First-principles data

formula	symmetry	method	remark	energy of mixing ΔE_mix (reference states: CsSnFBr2 and CsGeFBr2, both in space group P21/m) [meV atom⁻¹]
Cs2SnGeF2Br4	Pm	DFT (r2SCAN)	doubtful: the cell and its end members may not have kept one structure	1.507